Compound	Symmetry	System	Functional	Remark	Result
As₃In₅P₂	R3m, #160	-0.75% isotropic strain within the (11-20) plane	GFN1-xTB (tight binding)	-	volume 27 Å³/atom
AsC₂ClCo₄	P-6m2, #187	-	LDA	doubtful: it includes the strain energy of another functional's geometry	energy of formation 0.0 eV/atom
O₈Si₃Sn	C2, #5	-	HSE06@PBE	-	computed smallest direct gap 5.426 eV
CaPd2As2	I4/mmm	on the lattice of BaPd2As2	r²SCAN	-	mean distance to the nearest neighbour 2.770 Å; mean distance from the Ca site to its 18 nearest neighbours 3.516 Å
Dy₂Fe₂Zn	Fdd2, #43	-	GGA-PBE	4f levels left out	computed gap between filled and empty bands at the mesh's k-points, which can be wider than the band gap (0 if under 0.1 eV) 0.00 eV
Si₄TaTi₃	Pmmm, #47	+1.6% isotropic strain within the (001) plane	GGA-PBE	-	volume 15 Å³/atom
CuMnRbS₂	I-4m2, #119	-1.5% isotropic strain within the (001) plane	GGA-PBEsol	-	net moment 1.0 μB/atom
LaScTa2Se8	Cm	-	r²SCAN	-	hole mass (harmonic mean over directions) 2.289 m_e
SSeV	-	two-dimensional (2D) nanosheet	GGA-PBE	-	mean distance to the nearest neighbour 2.409 Å; height between the outermost atoms 3.084 Å; lattice constant a 3.259 Å; mean distance from the V site to its 6 nearest neighbours 2.434 Å
GeSiTe₈W₂	Pmmm, #47	-	PET-OMAD-S (machine-learned potential)	-	energy of formation 0.3 eV/atom
C₂NbSi	R3m, #160	sheared by +1.8% between the [11-20] and [1-100] axes	GGA-PBE	-	density of states within about 0.2 eV of the Fermi level 0.471 states/eV per atom; mean Fermi velocity 3.300 10⁵ m/s; energy relative to the unstrained cell 1.573 meV/atom; shear stress 2.253 GPa
NbO₄Zr	P4/mmm, #123	sheared by +2.25% between the [110] and [001] axes	GGA-PBE	-	density of states within about 0.2 eV of the Fermi level 0.722 states/eV per atom
1T-HfS2	P-3m1	-1.5% biaxial strain in the (0001) plane	PBE+D3(BJ)	-	mean electron mass 0.49 m_e
Al2PAs	R3m	-1.5% uniaxial strain along [1-100]	GFN1-xTB (tight binding)	-	volume 21 Å³/atom
TaNbRu2	P4mm	at 8 GPa	r²SCAN	doubtful: the average over energy may be far from the value at the Fermi level itself, and can even change the other way	density of states within about 0.4 eV of the Fermi level 0.771 states/eV per atom
BiFe₂O₆Ti	R3, #146	uniaxial [11-20] strain of -1.5%	GGA-PBE	doubtful: the cells may differ in a second way, such as a distortion that only some of them made, so their differences needn't come from the stated change	lattice constant a 5.336 Å; lattice constant c 14.50 Å; density 6.544 g/cm³; mean distance to the nearest neighbour 1.978 Å; shortest distance from O to its first shell of neighbours 1.899 Å; longest distance from O to its first shell of neighbours 2.302 Å
ZrNbMn	Imma	-	SevenNet-0 (machine-learned potential)	doubtful: it relaxed to a cell whose proportions differ from the given one's by over 8%	volume 17 Å³/atom
Bi₂GeHg	P3m1, #156	-	GGA-PBE	-	computed band gap 0.0 eV
PdCo3Ge2Si2	Pm	-	GGA-PBE	-	density of states within about 0.2 eV of the Fermi level 0.422 states/eV per atom
S₅SeSn₃	P3m1, #156	-	PET-OMAD-S+D3(BJ) (machine-learned potential)	without LO-TO splitting	top optical phonon 348 cm-1
CoPtSTe	R3m, #160	-	rev-vdW-DF2	-	energy of formation -0.1 eV/atom
Al₄Be₅Fe₂	C2/m, #12	+1.2% isotropic strain within the (001) plane	GGA-PBE	-	volume 12 Å³/atom
clinopyroxene CaMgO₆Si₂	-	-	r²SCAN	-	computed band gap 6.0 eV
GaInSSe	-	two-dimensional (2D) nanosheet	HSE03	-	computed smallest direct gap 2.019 eV